Computed values

Crystal & Case & Method & Remark & n$_s$(defect) − n$_s$(no defect) within the same atom's sphere \\
\hline
amorphous InGaZnO4 & Zn atom (with a share of the trapped electrons; neighbours O at 1.96 and 2.00 Å; nearest metal Ga at 2.49 Å; 1.65 Å from the defect) at an O vacancy (charge 0; the missing O was bonded to 2 Ga and 2 Zn; nearest metals Ga at 1.4 Å, Zn at 1.6 Å, Zn at 2.3 Å, Ga at 2.4 Å and Zn at 3.5 Å) & r2SCAN meta-GGA & a learned potential made the glass & 0.11 \\